DFT results

1. stishovite (SiO$_2$) (P4$_2$/mnm), (100) slab, 10.5 Å thick film: r²SCAN surface energy γ 1.38 J/m2 [expt.: SiO2 (phase not stated): mean surface energy 0.2577 J/m² (powder, filler surface in air, sum of dispersion and polar components, gravimetric wetting measurement)]
2. (110)-oriented HfSnO$_4$ surface (I4$_1$md), 7.2 Å thick film: MACE-MPA-0 (machine-learned potential) surface energy γ 1.10 J/m2
3. (110)-oriented PbSn$_4$Se$_5$ surface (I4/mmm), 6.0 Å thick film: rVV10 (remark: doubtful: it includes the strain energy of another functional's geometry) surface energy γ 0.30 J/m2
4. (110)-oriented BeNi surface (Pm$\bar{3}$m), 3.7 Å thick film: r²SCAN surface energy γ 2.59 J/m2